Calculated properties

hybrid DFT (HSE06) predicts that monoclinic Rb2Li4Ac2BiSb3 (Cm, no. 8) has an average distance from Bi to its 3 nearest neighbors of 2.830 angstrom and an average distance from Sb to its 3 nearest neighbors of 2.802 angstrom.